{"formula": "GeBiSbSe₄", "sg": "#160", "xc": "r²SCAN+rVV10", "reciprocal of the direction-averaged inverse hole effective mass [m_e]": 0.265}